First-principles data

According to rSCAN, CsSrFe4As4 (space group C2/m) has a density of states within about 0.2 eV of the Fermi level of 0.588 states/eV per atom, a spin polarisation near the Fermi level of 3.42 % and a largest spin moment on one atom of 2.307 μB.
At the rSCAN level, Ru₅CuAl₆ (space group Cmmm, #65) shows a density of states within about 0.4 eV of the Fermi level of 0.455 states/eV per atom.
According to PBE, TiYO₃ (space group P3m1, #156) has a lattice constant a of 3.482 Å, a lattice constant c of 5.771 Å, a density of 5.062 g/cm³, a mean distance to the nearest neighbour of 2.128 Å, a shortest distance from O to its first shell of neighbours of 2.024 Å and a longest distance from O to its first shell of neighbours of 2.941 Å.
At the GFN1-xTB (tight binding) level, ordered Si₀.₅Sn₀.₅ (space group Fm3̄m, #225) (-0.75% equibiaxial strain in (001)) (remark: without LO-TO splitting) shows a highest zone-center phonon of 323 cm⁻¹.
According to Tersoff (force field), 2H-SiC (space group P6₃mc, #186) has a bulk modulus of 224 GPa. Experiment gives SiC (cubic, F-43m) a bulk modulus of 210 GPa (polycrystal, 293 K).
According to SCAN, rock-salt FeO (I4/mmm before relaxation) (remark: doubtful: it includes the strain energy of another functional's geometry) has an energy relative to the rocksalt structure of -0.38 meV/atom.
According to PBE, a two-dimensional crystal of ZrSn₂S₆ has a lattice constant a of 3.689 Å, a lattice constant b of 19.34 Å, a mean distance to the nearest neighbour of 2.582 Å, a height between the outermost atoms of 2.977 Å, a shortest distance from Zr to its first shell of neighbours of 2.576 Å and a longest distance from Zr to its first shell of neighbours of 2.628 Å.
At the PBEsol level, Au₂ZnSiS₄ (space group I4̄2m, #121) (external pressure of 2 GPa) shows an electron effective mass of 0.09 electron masses.
According to PBE0, CuP₂SbSe₆ (space group P3̄1c, #163) (+1.6% biaxial (112̄0) strain at constant perpendicular cell length) has a theoretical band gap of 2.3 eV.
According to HSE06, YScN2 (space group P4/mmm) (+1% uniaxial strain along [110]) has a theoretical smallest direct gap of 0.947 eV.
According to PBE, CaMnAsBi (space group I4/mmm, #139) (+4.5% biaxial (001) strain at constant perpendicular cell length) has a mean distance to the nearest neighbour of 2.959 Å, a shortest distance from Ca to its first shell of neighbours of 3.433 Å and a longest distance from Ca to its first shell of neighbours of 3.470 Å.
At the LDA level, CsCl-type SiCo (space group Pm3̄m, #221) shows a magnetic moment of 0.1 μB per atom.
According to PBEsol, a two-dimensional crystal of ordered Sb₂Se₁.₅Te₁.₅ (under an in-plane biaxial strain of +3%) has an electron effective mass of 0.10 electron masses.
According to GW (G0W0@PBE), 3R-CuAlO₂ has a theoretical smallest direct gap of 3.523 eV.
According to PBEsol, a two-dimensional crystal of PtSe₂ has an ionization energy of 5.7 eV.
At the Stillinger-Weber (force field) level, wurtzite CdS (+1.6% equibiaxial strain in (0001)) shows an energy relative to the unstrained cell of 5.354 meV/atom and a mean in-plane stress, positive in tension of 2.110 GPa.